{"compound": "MnPdGe₂", "space_group": "P2₁/m", "method": "r2SCAN meta-GGA", "net magnetic moment [μB/atom]": 0.76}